Simulation summary

When a V_Al-N_i pair in HfAl [Cmcm, No. 63] (in a hole beside the vacant site) is calculated with PBEsol (remark: not checked against measurements), the formation energy relative to that of off-center N on Al's site is -0.35 eV.